First-principles data

r²SCAN gives Si on C's site next to interstitial C in 4H-SiC (space group P63mc) (4H polytype, charge 0, C1 symmetry, local vibrational mode: the highest of 3, mainly a stretch of C-C) a harmonic isotope shift ν(¹³C) − ν(¹²C) for substitution of the defect C atom of -29.9 1/cm and a change in harmonic wavenumber when one carbon-12 atom 1.48 Å from the defect's carbon is replaced by carbon-13 of -14.8 1/cm. r²SCAN predicts that Si on Hf's site next to Si on Hf's site in monoclinic HfO2 (space group P21/c) (charge 0, C1 symmetry, local vibrational mode: the 2nd highest of 2, mainly a stretch of O-Si) (remark: its lab check passed, but had no case like this; may lie within the host's longitudinal optical band) has a harmonic isotope shift for ²⁸Si → ³⁰Si at both Si atoms of the defect of -8.3 1/cm and a ¹⁶O → ¹⁸O isotope shift of the harmonic frequency for an O atom 1.66 Å from the defect Si atom of -21.0 1/cm. r²SCAN predicts that Sb on Si's site next to interstitial N in diamond cubic Si (space group Fd-3m) (charge +2, Cs symmetry, local vibrational mode: the highest of 2, mainly a stretch of Si-N) has a change in harmonic vibrational frequency on ¹⁵N labelling of the ¹⁴N atom of the defect of -21.4 1/cm and a ²⁸Si→³⁰Si isotope shift of the harmonic frequency for one Si atom 1.70 Å from the defect's N of -6.8 1/cm.